Calculated properties

AlPN2 [#12], 2D sheet, 2-layer-thick film | PW91 | EA: 4.26 eV
lanthanum gold oxide LaAuO2 [#166], (11-20) slab, t_film = 5.8 Å | HSE03 | EA: 1.72 eV
hexagonal cadmium(II) sulfide(11-20), t_film = 10.5 Å | PBE0@PBE | EA: 3.81 eV; vs observed: CdS (P63mc): electron affinity 4.5 eV (approximate value)
zinc blende SnGe(110), 4.4-Å-thick slab passivated with hydrogen | PW91 | EA: 3.60 eV